First-principles data

aqueous conversion of [Ga(C4H5NO4)(H2O)3]⁺ (octahedral, singlet, ligand bound by 1 amine N and 2 carboxyl O) to [Ga(C4H6NO4)(OH)(H2O)3]⁺ (octahedral, singlet, ligand bound by 1 amine N and 1 carboxyl O, protonated at carboxyl O), balanced by liquid water; ligand, in any protonation state: iminodiacetate by PBE0-D3(BJ)/SMD//B3LYP-D4 with no outer waters (remark: not checked against measurements) -> standard Gibbs energy change at 25 °C 41.3 kJ/mol
aqueous conversion of [Cd(OH)(H2O)5]⁺ (octahedral, singlet) to [Cd(OH)(H2O)3]⁺ (tetrahedral, singlet), reaction balanced with liquid water by r²SCAN-D4/SMD//B3LYP-D4 with no outer waters (remark: not checked against measurements) -> standard Gibbs energy change at 25 °C 15.7 kJ/mol
aqueous conversion of [MoO2F2(OH)2]³⁻ (distorted octahedral, doublet) to [MoO3F2]³⁻ (trigonal bipyramidal, doublet), reaction balanced with liquid water by r²SCAN-D4/SMD//B3LYP-D4 with no outer waters (remark: not checked against measurements) -> standard Gibbs energy change at 25 °C 24.7 kJ/mol
aqueous conversion of [Cd(C2H8N2)(H2O)4]²⁺ (octahedral, singlet, ligand bound by 2 amine N) to [Cd(C2H8N2)(H2O)3]²⁺ (trigonal bipyramidal, singlet, ligand bound by 2 amine N), balanced by liquid water; ligand, in any protonation state: ethylenediamine by PBE0-D3(BJ)/SMD//B3LYP-D4 with no outer waters (remark: not checked against measurements) -> standard Gibbs energy change at 25 °C 4.3 kJ/mol
the aqueous conversion of [Ru(C2H7NO)(H2O)4]²⁺ (octahedral, singlet, ligand bound by 1 alcohol OH and 1 amine N, protonated at coordinated alcohol O) to [Ru(C2H7NO)(H2O)5]²⁺ (octahedral, singlet, ligand bound by 1 amine N, protonated at alcohol O), balanced by liquid water; ligand, in any protonation state: ethanolamine by ωB97M-V/SMD//B3LYP-D4 with 12 explicit outer waters and a learned potential's vibrations (remark: not checked against measurements; unsure by about 10 kJ/mol) -> standard Gibbs energy change at 25 °C 31.0 kJ/mol
aqueous conversion of [RuO2F2(H2O)] (trigonal bipyramidal, triplet) to [RuOF2(OH)2(H2O)] (octahedral, singlet), reaction balanced with liquid water by PBE0-D3(BJ)/SMD//B3LYP-D4 with no outer waters (remark: not checked against measurements) -> standard Gibbs energy change at 25 °C 32.7 kJ/mol
aqueous conversion of [Ru(C6H5O7)(OH)(H2O)2]⁻ (octahedral, doublet, ligand bound by 1 alcohol O and 2 carboxyl O, protonated at carboxyl O) to [Ru(C6H5O7)(OH)(H2O)2]⁻ (octahedral, doublet, ligand bound by 1 alcohol OH and 2 carboxyl O, protonated at coordinated alcohol O), ligand, in any protonation state: citrate by ωB97M-V/SMD//B3LYP-D4 with 12 explicit outer waters and a learned potential's vibrations (remark: not checked against measurements; unsure by about 10 kJ/mol) -> standard Gibbs energy change at 25 °C 5.0 kJ/mol
aqueous conversion of [CoF2(H2O)4] (octahedral, quartet) to [CoF2(H2O)2] (tetrahedral, quartet), reaction balanced with liquid water by ωB97M-V/SMD//B3LYP-D4 with no outer waters (remark: not checked against measurements) -> standard Gibbs energy change at 25 °C 4.8 kJ/mol